DFT results

crystal	symmetry	case	theory	rigid decohesion energy at an opening of 0.25 Å [J/m2]	rigid decohesion energy at an opening of 0.45 Å [J/m2]	rigid decohesion energy at an opening of 0.56 Å [J/m2]	rigid decohesion energy at an opening of 0.65 Å [J/m2]	rigid decohesion energy at an opening of 0.9 Å [J/m2]	rigid decohesion energy at an opening of 1.4 Å [J/m2]
MoSi₂	I4/mmm, tetragonal	(001) cleavage through a layer of substitutional As on Si sites, C11b structure, As sheet of 2.44 nm⁻² or 1 per 4 primitive surface cells, uncharged cell, fracture plane between atomic layers spaced 1.33 Å, Si outermost on each face	DFT-r2SCAN	0.375	0.965	1.323	1.617	2.385	3.448